Simulation summary

Within TASK, a (001)-oriented NiPSc surface (Pnma) (14.0 Å film) is found to have an average DOS within approximately ±0.2 eV of the Fermi level of 0.415 states/eV per atom. Within BEEF-vdW, HfS3Se3TiZr (Cm) (remark: doubtful: the gap is so narrow that the bands may be inverted) is found to have a hole eff. mass (directional harmonic avg.) of 0.264 m₀. Within r²SCAN, substitutional Ge on the Sb site (GeSb) in La3Mn2O14Sb3 (R-3m) (1 in 6) is found to have a net spin magnetisation per cell of 19 μB and a max. atomic spin moment ms of 4.224 μB. Within GGA-PBEsol, Ca6FNSiSn (F-43m) is found to have an E_form of -1.2 eV atom⁻¹. Within GGA-PBEsol, a (100)-oriented CoCuLuP2 surface (I-4m2) (5.6 Å film) is found to have a surface formation energy of 1.7 J/m^2. Within r²SCAN, AuIN2Sr4 (R-3m) is found to have a lattice parameter along the a axis of 3.958 Å and a c of 45.40 Å. Br2Cl4K2Mn (I4/mmm) was studied in DD-RSH-CAM (remark: doubtful), where its calculated maximum bandgap in the neighbourhood of the Fermi energy equals 2.965 eV. Substitutional Mg on the Ag site (MgAg) (site 4 of 6) in Ag3AuIn2 (P3m1) (1 in 24) was studied in HSE, where its average DOS within approximately ±0.4 eV of the Fermi level equals 0.292 states/eV per atom. Within HSE, a (110)-oriented CV3 surface (Cmcm) (8.4 Å film) is found to have a work function Φ of 3.7 eV. a (001)-oriented Ga2GePd8 surface (Immm) (11.4 Å film) was studied in PET-OMAD-S (machine-learned potential), where its surface formation energy equals 1.6 J/m^2. Within r²SCAN0, substitutional Sn on the W site (SnW) in ReO3-type tungstia (1 in 8) (remark: doubtful) is found to have a net spin magnetisation per cell of 0.500 μB and a max. atomic spin moment ms of 0.058 μB. The (100) surface of Pt8In (I4/mmm) (4.2 Å film) was studied in r²SCAN, where its work function Φ equals 5.2 eV. Ba2O5Sc2 (Cm) was studied in HSE, where its lattice parameter along the a axis equals 8.477 Å, its cell length b equals 16.26 Å and its c equals 5.928 Å. SSb2W (C2/m) was studied in MACE-MPA-0 (machine-learned potential), where its compression modulus equals 35 GPa. Within MACE-MPA-0 (machine-learned potential), a neutral Ag antisite on the Cu site (AgCu) (next to 6 Ag and 6 Cu) in Ag2Cu3 (P42/m) (30-atom cell, Ag-rich) is found to have a formation energy of 0.2 eV. BaGa2Pd2Sr (P-3m1) was studied in r²SCAN+SOC, where its average DOS within approximately ±0.4 eV of the Fermi level equals 0.701 states/eV per atom. Within AM05, a neutral missing Au atom (VAu) (next to 10 Au and 2 Pt) in Au3Pt (Pmmm) (32-atom cell) is found to have an average DOS within approximately ±0.4 eV of the Fermi level of 0.465 states/eV per atom. Within N12, a (001)-oriented MoN3Y surface (C2/c) (11.5 Å film) is found to have a calculated minimum direct energy gap of 1.468 eV. Ag3In (P63/mmc) was studied in r²SCAN+SOC (remark: doubtful), where its average DOS within approximately ±0.4 eV of the Fermi level equals 0.307 states/eV per atom. Within r²SCAN+SOC, a (11-20)-oriented AlGaN2Sc4 surface (P-6m2) (8.0 Å film) (remark: doubtful: it includes the strain energy of another functional's geometry) is found to have a surface formation energy of 1.6 J/m^2. Substitutional Fe on the Sb site (FeSb) (3-fold site) in AsS2Sb2 (C2/m) (1 in 12) was studied in r²SCAN+D3(BJ), where its lattice parameter along the a axis equals 10.70 Å, its cell length b equals 3.946 Å, its c equals 12.37 Å, its average distance from the dopant site to its 3 nearest neighbors equals 2.390 Å and its relative variation of the volume per atom equals -1.106 %. a (010)-oriented IrV5 surface (Cmmm) (18.7 Å film) was studied in MS1 (remark: doubtful: it includes the strain energy of another functional's geometry), where its surface formation energy equals 3.3 J/m^2. Within GGA-PBEsol, Al4PtSi (R-3m) is found to have an E_form of -0.5 eV atom⁻¹. Within GGA-PBEsol, a neutral missing Ca atom (VCa) in Ca2N3Nb (Cmc21) (36-atom cell) is found to have a calculated maximum bandgap in the neighbourhood of the Fermi energy of 2.628 eV and a calculated E_gap (HOMO-LUMO) of 0.000 eV.